{"compound": "Cu₂Al₃", "space_group": "P3̄m1, trigonal", "system": "N at a vacancy of Cu near Cu on Al's site, replacing one 1a Al atom", "method": "r2SCAN + defect scattering theory", "remark": "not checked against measurements; may depend on the cell's size", "orientationally averaged specific residual resistivity (dilute limit) [μΩ cm per at.%]": 36.4, "dilute-limit defect resistivity per at.% for current along a [μΩ cm per at.%]": 32.3, "c-axis residual resistivity per atomic percent in the dilute limit [μΩ cm per at.%]": 44.6}
{"compound": "aluminum", "space_group": "Fm3̄m, cubic", "system": "O-vacancy pair (Oᵢ–V(Al))", "method": "LAK + defect scattering theory", "specific residual resistivity (dilute limit) [μΩ cm per at.%]": 4.44}
{"compound": "Cu₃Al", "space_group": "Pmmn, orthorhombic", "system": "O-vacancy pair (Oᵢ–V(Cu)), vacancy on the 4e Cu site, with the a axis shorter than b", "method": "PBEsol + defect scattering theory", "remark": "not checked against measurements", "orientationally averaged specific residual resistivity (dilute limit) [μΩ cm per at.%]": 12.6}
{"compound": "Al₈Mo₃", "space_group": "C2/m, monoclinic", "system": "N-vacancy pair (Nᵢ–V(Al)), vacancy on the 4i Al site whose nearest neighbor is Al at 2.68 Å, cell with β = 101°", "method": "PBEsol + defect scattering theory", "remark": "not checked against measurements; only the initial slope, as a whole at.% may add far less; may not be converged with the cell's size", "orientationally averaged specific residual resistivity (dilute limit) [μΩ cm per at.%]": 4310}
{"compound": "cobalt disilicide", "space_group": "Fm3̄m, cubic", "system": "one excess Ir atom, having taken the site of one Co, which it pushed off", "method": "r2SCAN + defect scattering theory", "remark": "not checked against measurements; less reliable, as a host atom has left its site", "specific residual resistivity (dilute limit) [μΩ cm per at.%]": 8.25}
{"compound": "ditantalum silicide", "space_group": "I4/mcm, tetragonal", "system": "one excess Ta atom, having taken the site of one Si, which it pushed off", "method": "LAK + defect scattering theory", "remark": "not checked against measurements; less reliable, as a host atom has left its site; spin-orbit coupling would change it", "orientationally averaged specific residual resistivity (dilute limit) [μΩ cm per at.%]": 72.5}
{"compound": "Al₃Hf", "space_group": "I4/mmm, tetragonal", "system": "one excess Cl atom, having taken the site of one Al, which it pushed off, D022 structure", "method": "r2SCAN + defect scattering theory", "remark": "not checked against measurements; less reliable, as a host atom has left its site", "orientationally averaged specific residual resistivity (dilute limit) [μΩ cm per at.%]": 30.7, "dilute-limit defect resistivity per at.% for current along a [μΩ cm per at.%]": 25.2, "c-axis residual resistivity per atomic percent in the dilute limit [μΩ cm per at.%]": 41.7}
{"compound": "Al2Y", "space_group": "Fd-3m", "system": "interstitial O next to a vacancy of Y", "method": "r2SCAN + defect scattering theory", "remark": "not checked against measurements", "specific residual resistivity (dilute limit) [μΩ cm per at.%]": 54.3}
{"compound": "Ni₂Al₃", "space_group": "P3̄m1, trigonal", "system": "Ru-vacancy pair (Ruᵢ–V(Al)), vacancy on the 2d Al site, in a hole beside the vacant site", "method": "r2SCAN + defect scattering theory", "remark": "not checked against measurements", "orientationally averaged specific residual resistivity (dilute limit) [μΩ cm per at.%]": 27.8, "dilute-limit defect resistivity per at.% for current along a [μΩ cm per at.%]": 21.3, "c-axis residual resistivity per atomic percent in the dilute limit [μΩ cm per at.%]": 40.7}
{"compound": "copper dialuminide", "space_group": "I4/mcm, tetragonal", "system": "N-vacancy pair (Nᵢ–V(Cu))", "method": "RPBE + defect scattering theory", "remark": "not checked against measurements", "orientationally averaged specific residual resistivity (dilute limit) [μΩ cm per at.%]": 11.6}
{"compound": "ZrAl", "space_group": "Cmcm, orthorhombic", "system": "N-vacancy pair (Nᵢ–V(Al)), in a hole beside the vacant site", "method": "PBEsol + defect scattering theory", "remark": "not checked against measurements", "orientationally averaged specific residual resistivity (dilute limit) [μΩ cm per at.%]": 33.9}
{"compound": "scandium monosilicide", "space_group": "Cmcm, orthorhombic", "system": "C-vacancy pair (Cᵢ–V(Sc))", "method": "PBEsol + defect scattering theory", "remark": "not checked against measurements; only metastable, as the same atoms are lower as a pair; another form has nearly the same energy", "orientationally averaged specific residual resistivity (dilute limit) [μΩ cm per at.%]": 70.4}
{"compound": "zirconium trialuminide", "space_group": "I4/mmm, tetragonal", "system": "N-vacancy pair (Nᵢ–V(Al)), vacancy on the 4c Al site, D023 structure", "method": "RPBE + defect scattering theory", "remark": "not checked against measurements", "orientationally averaged specific residual resistivity (dilute limit) [μΩ cm per at.%]": 27.2}
{"compound": "Al₂La", "space_group": "Fd3̄m, cubic", "system": "N-vacancy pair (Nᵢ–V(La))", "method": "LAK + defect scattering theory", "remark": "not checked against measurements", "specific residual resistivity (dilute limit) [μΩ cm per at.%]": 58.7}